DFT results

AgIn<sub>3</sub>Te<sub>4</sub> [P-4m2, tetragonal] by r²SCAN+rVV10 -> mean atomic volume 37.3 Å³/atom
AuGeS [Pmn2<sub>1</sub>, orthorhombic] by r2SCAN -> V<sub>zz</sub>(Ge) 4.00 ×10²¹ V/m², Ge quadrupolar asymmetry parameter η<sub>Q</sub> 0.86, Ge quadrupolar coupling constant C<sub>Q</sub> (absolute value) 19.0 MHz, highest nuclear quadrupole resonance frequency of germanium 2.97 MHz, V<sub>zz</sub>(S) -5.83 ×10²¹ V/m², S quadrupolar asymmetry parameter η<sub>Q</sub> 0.67
CoIr [C2/m, monoclinic] by r2SCAN -> 400–700 nm absorption cross section per volume of a sphere in water in the small-particle limit 8.5 μm²/μm³, 700–1350 nm absorption cross section per volume of a sphere in water in the small-particle limit 2.8 μm²/μm³
Zn<sub>3</sub>CoO<sub>4</sub> [Pmn2<sub>1</sub>, orthorhombic] by r²SCAN+U -> computed direct band gap 1.32 eV